Simulation summary

Task: estimate the HSE result for the (10-11) surface of Au4In2Sb [R-3m] (9.3 Å film) (remark: doubtful: the cells may differ in a second way, such as a distortion that only some of them made, so their differences needn't come from the stated change).
Answer: density of states within about 0.2 eV of the Fermi energy 0.339 states/eV per atom

Task: estimate the GGA-PBEsol result for the (100) surface of YAu [Cmcm] (5.5 Å film).
Answer: surface energy 1.25 J/m²